Computed values

- m-HfO2, As-for-Hf substitution, in its lowest form at each charge: DD-r2SCAN (remark: not checked against measurements) relaxation volume (charge state +1, electron reservoir at the VBM) -4.4 Å^3, relaxation volume in charge state +1 with the Fermi level at the conduction band minimum -3.1 Å^3, strain derivative of the defect formation energy, dE_f/dε, for biaxial tension in the (001) plane, q = +1, EF at the VBM 262 meV/%, formation energy change per unit tensile strain under [100] uniaxial stress, q = +1, EF at the valence band maximum 73 meV/%
- gaseous Fe(CO)4(CNMe), name: tetracarbonyl(methyl isocyanide)iron: ωB97M-V//ωB97X-D3(BJ) iron 3d content of the orbital vacated by vertical electron removal 59 %, carbon 2p content of the orbital vacated by vertical electron removal 19 %, oxygen 2p content of the orbital vacated by vertical electron removal 13 %, rms radius of the hole orbital for vertical ionization 1.6 angstrom